DFT results

monoclinic Ag2Ga2TeS3 (C2)
functional: Boltzmann equation in r2SCAN
share of the lattice thermal conductivity that is tunnelling between modes at 300 K by the Boltzmann equation in r2SCAN: 19.17 %
ratio of the best direction's lattice thermal conductivity to the worst's at 300 K by the Boltzmann equation in r2SCAN: 1.25
lattice thermal conductivity in its worst direction at 300 K by the Boltzmann equation in r2SCAN: 0.56 W/(m K)
mean width of the phonons, as a share of their frequency, at 300 K by the Boltzmann equation in r2SCAN: 4.39 %
mean lattice thermal conductivity at 300 K by the Boltzmann equation in r2SCAN: 0.63 W/(m K)

monoclinic cadmium hafnium oxide (Cd2HfO4) (C2/m)
functional: Boltzmann equation in r2SCAN
share of the lattice thermal conductivity that is tunnelling between modes at 300 K by the Boltzmann equation in r2SCAN: 6.97 %
ratio of the best direction's lattice thermal conductivity to the worst's at 300 K by the Boltzmann equation in r2SCAN: 2.62
lattice thermal conductivity in r2SCAN at 300 K in the worst direction: 2.91 W/(m K)
mean width of the phonons, as a share of their frequency, at 300 K by the Boltzmann equation in r2SCAN: 3.89 %
mean lattice thermal conductivity at 300 K by the Boltzmann equation in r2SCAN: 5.05 W/(m K)

spinel CdSc2Se4
functional: Boltzmann equation in r2SCAN+rVV10
share of the lattice thermal conductivity that is tunnelling between modes at 300 K by the Boltzmann equation in r2SCAN: 5.33 %
ratio of the best direction's lattice thermal conductivity to the worst's at 300 K by the Boltzmann equation in r2SCAN: 1.00
lattice thermal conductivity in its worst direction at 300 K by the Boltzmann equation in r2SCAN: 4.94 W/(m K)
mean width of the phonons, as a share of their frequency, at 300 K by the Boltzmann equation in r2SCAN: 1.59 %
mean lattice thermal conductivity at 300 K by the Boltzmann equation in r2SCAN: 4.94 W/(m K)

LaSbO4 (P21/c)
functional: Boltzmann equation in r2SCAN
share of the lattice thermal conductivity that is tunnelling between modes at 300 K by the Boltzmann equation in r2SCAN: 9.52 %
ratio of the best direction's lattice thermal conductivity to the worst's at 300 K by the Boltzmann equation in r2SCAN: 1.71
lattice thermal conductivity in r2SCAN at 300 K in the worst direction: 3.08 W/(m K)
mean width of the phonons, as a share of their frequency, at 300 K by the Boltzmann equation in r2SCAN: 2.06 %
mean lattice thermal conductivity at 300 K by the Boltzmann equation in r2SCAN: 4.39 W/(m K)

tetragonal In2GeTe (I-42d)
functional: Boltzmann equation in r2SCAN
share of the lattice thermal conductivity that is tunnelling between modes at 300 K by the Boltzmann equation in r2SCAN: 1.78 %
ratio of the best direction's lattice thermal conductivity to the worst's at 300 K by the Boltzmann equation in r2SCAN: 1.11
lattice thermal conductivity in its worst direction at 300 K by the Boltzmann equation in r2SCAN: 5.15 W/(m K)
mean width of the phonons, as a share of their frequency, in r2SCAN at 300 K: 1.0 %
mean lattice thermal conductivity at 300 K by the Boltzmann equation in r2SCAN: 5.51 W/(m K)

rhombohedral CuGeAsTe (R3m)
functional: Boltzmann equation in r2SCAN
share of the lattice thermal conductivity that is tunnelling between modes at 300 K by the Boltzmann equation in r2SCAN: 0.39 %
mean width of the phonons, as a share of their frequency, at 300 K by the Boltzmann equation in r2SCAN: 0.83 %

triclinic CaGe2O5
functional: Boltzmann equation in r2SCAN
share of the lattice thermal conductivity that is tunnelling between modes at 300 K by the Boltzmann equation in r2SCAN: 6.93 %
ratio of the best direction's lattice thermal conductivity to the worst's at 300 K by the Boltzmann equation in r2SCAN: 1.41
lattice thermal conductivity in r2SCAN at 300 K in the worst direction: 6.40 W/(m K)
mean width of the phonons, as a share of their frequency, at 300 K by the Boltzmann equation in r2SCAN: 1.69 %
mean lattice thermal conductivity at 300 K by the Boltzmann equation in r2SCAN: 7.56 W/(m K)

monoclinic rubidium manganese oxide (Rb3MnO3) (P21/c)
functional: Boltzmann equation in r2SCAN
share of the lattice thermal conductivity that is tunnelling between modes at 300 K by the Boltzmann equation in r2SCAN: 23.46 %
mean width of the phonons, as a share of their frequency, in r2SCAN at 300 K: 4.4 %

cubic lithium magnesium silicide (Li2MgSi) (P-43m)
functional: Boltzmann equation in r2SCAN
share of the lattice thermal conductivity that is tunnelling between modes at 300 K by the Boltzmann equation in r2SCAN: 21.95 %
ratio of the best direction's lattice thermal conductivity to the worst's at 300 K by the Boltzmann equation in r2SCAN: 1.00
lattice thermal conductivity in its worst direction at 300 K by the Boltzmann equation in r2SCAN: 3.50 W/(m K)
mean width of the phonons, as a share of their frequency, in r2SCAN at 300 K: 4.1 %
mean lattice thermal conductivity at 300 K by the Boltzmann equation in r2SCAN: 3.50 W/(m K)

tetragonal CuAl3As2Se2 (P-4m2)
functional: Boltzmann equation in r2SCAN
share of the lattice thermal conductivity that is tunnelling between modes at 300 K by the Boltzmann equation in r2SCAN: 0.77 %
ratio of the best direction's lattice thermal conductivity to the worst's at 300 K by the Boltzmann equation in r2SCAN: 2.12
lattice thermal conductivity in r2SCAN at 300 K in the worst direction: 5.92 W/(m K)
mean width of the phonons, as a share of their frequency, at 300 K by the Boltzmann equation in r2SCAN: 1.07 %
mean lattice thermal conductivity at 300 K by the Boltzmann equation in r2SCAN: 10.35 W/(m K)

chalcopyrite magnesium silicon arsenide (I-42d)
functional: Boltzmann equation in r2SCAN
share of the lattice thermal conductivity that is tunnelling between modes at 300 K by the Boltzmann equation in r2SCAN: 0.60 %
ratio of the lattice thermal conductivity in r2SCAN at 300 K in the best direction to that in the worst: 1.02
lattice thermal conductivity in r2SCAN at 300 K in the worst direction: 21.08 W/(m K)
mean width of the phonons, as a share of their frequency, in r2SCAN at 300 K: 0.5 %
mean lattice thermal conductivity at 300 K by the Boltzmann equation in r2SCAN: 21.22 W/(m K)

CuAu-I ordered InGaAs2 (P-4m2)
functional: Boltzmann equation in r2SCAN+rVV10
share of the lattice thermal conductivity that is tunnelling between modes at 300 K by the Boltzmann equation in r2SCAN: 0.25 %
ratio of the best direction's lattice thermal conductivity to the worst's at 300 K by the Boltzmann equation in r2SCAN: 1.14
lattice thermal conductivity in its worst direction at 300 K by the Boltzmann equation in r2SCAN: 19.13 W/(m K)
mean width of the phonons, as a share of their frequency, at 300 K by the Boltzmann equation in r2SCAN: 0.83 %
mean lattice thermal conductivity at 300 K by the Boltzmann equation in r2SCAN: 20.91 W/(m K)
measured: In0.5Ga0.5As (alloy, F-43m): thermal conductivity = 0.05 W/(cm K) (polycrystal, lattice part, minimum of the alloy series)

monoclinic strontium molybdenum nitride (Sr3MoN4) (C2/c)
functional: Boltzmann equation in r2SCAN
share of the lattice thermal conductivity that is tunnelling between modes at 300 K by the Boltzmann equation in r2SCAN: 22.00 %
ratio of the best direction's lattice thermal conductivity to the worst's at 300 K by the Boltzmann equation in r2SCAN: 1.28
lattice thermal conductivity in its worst direction at 300 K by the Boltzmann equation in r2SCAN: 1.63 W/(m K)
mean width of the phonons, as a share of their frequency, at 300 K by the Boltzmann equation in r2SCAN: 2.80 %
mean lattice thermal conductivity at 300 K by the Boltzmann equation in r2SCAN: 1.79 W/(m K)
mean lattice thermal conductivity in r2SCAN at 300 K in grains of 20 nm: 1 W/(m K)

rhombohedral potassium neodymium telluride (KNdTe2) (R-3m)
functional: Boltzmann equation in r2SCAN+rVV10
share of the lattice thermal conductivity that is tunnelling between modes at 300 K by the Boltzmann equation in r2SCAN: 2.53 %
ratio of the best direction's lattice thermal conductivity to the worst's at 300 K by the Boltzmann equation in r2SCAN: 1.89
lattice thermal conductivity in its worst direction at 300 K by the Boltzmann equation in r2SCAN: 1.81 W/(m K)
mean width of the phonons, as a share of their frequency, at 300 K by the Boltzmann equation in r2SCAN: 1.42 %
mean lattice thermal conductivity in r2SCAN with dispersion forces at 300 K: 2.9 W/(m K)

Hf2ZrN4 (Cmcm)
functional: Boltzmann equation in r2SCAN
share of the lattice thermal conductivity that is tunnelling between modes at 300 K by the Boltzmann equation in r2SCAN: 3.86 %
ratio of the best direction's lattice thermal conductivity to the worst's at 300 K by the Boltzmann equation in r2SCAN: 2.39
lattice thermal conductivity in its worst direction at 300 K by the Boltzmann equation in r2SCAN: 8.22 W/(m K)
mean width of the phonons, as a share of their frequency, at 300 K by the Boltzmann equation in r2SCAN: 1.66 %
mean lattice thermal conductivity at 300 K by the Boltzmann equation in r2SCAN: 12.49 W/(m K)

triclinic CuMn2(PO4)3 (P-1)
functional: Boltzmann equation in r2SCAN
share of the lattice thermal conductivity that is tunnelling between modes at 300 K by the Boltzmann equation in r2SCAN: 55.29 %
mean width of the phonons, as a share of their frequency, at 300 K by the Boltzmann equation in r2SCAN: 5.43 %